Calculated properties

r2SCAN gives Fe3Ir (Immm, No. 71) a theoretical band gap of 0.00 eV.
r2SCAN gives Sr6Y2Ga4O15 (C2, No. 5) an elastic constant (C44) of 44.5 GPa, an elastic constant (C55) of 59.9 GPa, an elastic constant (C66) of 43.7 GPa, an elastic constant (C15) of -2.6 GPa, an elastic constant (C25) of 5.0 GPa and an elastic constant (C35) of -4.9 GPa.